First-principles data

formula, space group, system, method, E_form [eV atom⁻¹]
CaMg3Nb5, P4/nmm, -, r2SCAN, 0.0
Nb5N4, P31m, -, r²SCAN+rVV10, -1.3
Ba2HgIrO6, Fm-3m, -, r²SCAN+rVV10, -1.8
SrY2BeO5, Pnma, spin-unpolarized, r2SCAN, -3.3